{"formula": "monoclinic hafnium oxide", "sg": "P21/c", "case": "tin on the hafnium site, spin state with total moment 1 μB for defect charge +1 and 0 μB for defect charge 0", "xc": "HSE", "remark": "from an extrapolated curve; such values missed their lab check", "Franck–Condon energy E_FC in final charge state +1, from the ground-state geometry of initial charge state 0 [eV]": 0.90, "Huang–Rhys factor S for relaxation in charge state +1 from the geometry of charge state 0": 28}